Computed values

MnHfO2Br2 (Pmm2), +1.2% axial strain in the [010] direction by rev-vdW-DF2 (remark: doubtful) => hole mass (harmonic mean over directions) 1.678 m_e
GeZnO2 (P3m1), with the lattice vectors of CdZnO2 by PBE => hole mass (harmonic mean over directions) 1.206 m_e, elastic constant C11 103.2 GPa, elastic constant C12 75.52 GPa, elastic constant C13 86.86 GPa, elastic constant C33 99.25 GPa
LaYGa2O6 (R32), at 10 GPa by PBEsol (remark: doubtful) => hole mass (harmonic mean over directions) 1.630 m_e
MgZnO2 (Pm), -1.5% (001) biaxial strain by LDA => hole mass (harmonic mean over directions) 1.085 m_e